In<sub>2</sub>Se (diindium selenide) (P-3m1, #164); HSE12s; DOS within ~0.2 eV of E<sub>F</sub> 0.275 states/eV per atom; average Fermi velocity 8.745 10⁵ m/s
Hg1 Mn3 S2 Te2 (R3m, #160); DFT (LDA) (remark: not the ground state); average volume per atom 25.3 Å³/atom
copper gold antimonide (Cu<sub>3</sub>AuSb<sub>8</sub>) (C2/m, #12); DFT (PBEsol); compression modulus 80 GPa
calcium lead sulfide (Ca<sub>3</sub>PbS<sub>4</sub>) (P4/mmm, #123); DFT (LDA) (remark: without LO-TO splitting); maximum zone-center phonon frequency (no LO-TO splitting) 281 cm⁻¹